DFT results

When [Ir(C2H3N3)(H2O)5]³⁺(aq) (octahedral, singlet, ligand bound by 1 ring N, protonated at ring N; ligand, in any protonation state: 1,2,4-triazole) is calculated with ωB97M-V/SMD//B3LYP-D4 with no outer waters, the intrinsic atomic orbital charge on Ir is 1.36 e, the intrinsic atomic orbital charge on the 1,2,4-triazole ligand is 0.40 e, the mean intrinsic atomic orbital charge per water ligand is 0.25 e and the intrinsic atomic orbital charge on the most positive H is 0.457 e.